Simulation summary

DFT (PBE) predicts that Zr3Si3N8 [R-3m] has a formation energy per atom of -0.96 eV per atom.
revPBE predicts that BaPb2Zr3O9 [Amm2, #38] (remark: doubtful: it includes the strain energy of another functional's geometry) has a formation energy per atom of -2.60 eV per atom.
r2SCAN meta-GGA predicts that PdCu2Sn [P-6m2, #187] has a formation energy per atom of 0.09 eV per atom.
DFT (PBEsol) predicts that Ga5BiAl2O12 [R3] has a formation energy per atom of -2.09 eV per atom.